First-principles data

r2SCAN+rVV10 predicts that Sr3Ga2O6 in R-3 has an enthalpy of formation of -2.7 eV/atom.
the study of a defect (r2SCAN, against HSE06's band edges) predicts that interstitial H in α-BaZn2As2 in Pnma has a defect formation enthalpy at mid-gap E_F under the growth conditions most favourable to the defect of 1.52 eV.
r2SCAN gives Li2ZnSiS4 in Pmn2_1 a bulk elastic modulus of 48 GPa.
r2SCAN+rVV10 predicts that the (0001) surface of MnSi2Se4 in R-3m has an E_surf of 0.2 J/m^2.
r2SCAN gives the (130) surface of CoIr4 in I4/m an E_surf of 3.0 J/m^2.
r2SCAN+rVV10 gives rock-salt YAs in Fm-3m a mass per unit volume of 5.56 g cm⁻³, an atomization energy per atom of 5.53 eV/atom and a DOS at E_F of 0.08 per eV per atom. In experiments on YAs (Fm-3m), the density is 5.59 g/cm³ (cubic) and the cohesive energy is 1043 kJ/mol (heats of formation).
r2SCAN+rVV10 predicts that a (021)-oriented Cs5P2I2 surface in Cmce (remark: perhaps lowered by a distortion) has an E_surf of 0.3 J/m^2.
r2SCAN gives a (010)-oriented Mg2ZnS3 surface in Cmc2_1 an E_surf of 0.6 J/m^2.
r2SCAN predicts that a (101)-oriented Ca2Rh3Si5 surface in Ibam has an energy of hydrogen adsorption with the regularized-restored SCAN (r²SCAN) functional of -0.33 eV, an energy of sulfur adsorption with the regularized-restored SCAN (r²SCAN) functional of -1.768 eV and an E_ads(H) − E_ads(S) (r2SCAN) of 1.43 eV.
r2SCAN gives Y3WB7 in Cmcm a mass per unit volume of 6.64 g cm⁻³, an energy relative to competing phases of -17 meV atom⁻¹, an atomization energy per atom of 6.42 eV/atom and a DOS at E_F of 0.12 per eV per atom.
r2SCAN+rVV10 predicts that double perovskite Ca2ScSbO6 has a mass per unit volume of 4.72 g cm⁻³, an energy relative to competing phases of -58 meV atom⁻¹ and an atomization energy per atom of 5.89 eV/atom.
HSE06 gives TmFeO3 in Pnma (remark: 4f moments left out) a magnetic moment of 0.0 μ_B/atom.